DFT results

Compound & Case & Functional & Remark & log10 of the uptake rate ratio of Mo(110) to Si$_{3}$N$_{4}$ at 150 °C & log10 of the uptake rate ratio of Mo(110) to Si$_{3}$N$_{4}$ at 250 °C & log10 of the uptake rate ratio of Mo(110) to Si$_{3}$N$_{4}$ at 350 °C \\
\hline
bare Mo(110) against amorphous Si$_{3}$N$_{4}$ having 4.3 NH$_{2}$ and 4.3 NH sites per nm² & initial uptake of dicarbonyl(methylcyclopentadienyl)(nitrosyl)molybdenum after the inhibitor acetylacetone (enol) (100 Pa; a layer with a one-molecule gap in each cell wherever it stays), precursor supplied at 10 Pa & transition-state theory on optB88-vdW//r2SCAN+rVV10 (no better than guessing on published processes) & r2SCAN+rVV10 missed its lab check on sticking probabilities; first steps on ideal surfaces, not a film's selectivity; one patch of a glass that a learned potential made; the slab has a lower form; this approach missed its lab check on selectivity; uptake on Mo(110) may be too high & 13.7 & 12.0 & 10.9 \\